DFT results

clean amorphous InGaZnO<sub>4</sub> surface, surface Zn atom (bonded to 3 O, and to N of the adsorbate; 1.5 Å below the adsorbate-free surface's top heavy atom) beside intact adsorbed Zr(NMe2)4, surface coverage 0.86 nm⁻² | HSE06 ΔSCF on r2SCAN+rVV10 geometries (remark: its lab check passed, but had no case like this; one small patch, and a learned potential made the glass; partly dissociated, with a bond stretched by over 18%; its calibration, in a metal, may not carry over) | Zn 2p3/2 core ionization energy (relative to the vacuum level of the surface with no adsorbate, calibrated using one experimental peak) 1027.60 eV